Calculated properties

crystal	symmetry	method	bulk modulus B_0 [GPa]
AlTaC2	P4/mmm	MACE-MPA-0 (machine-learned potential)	221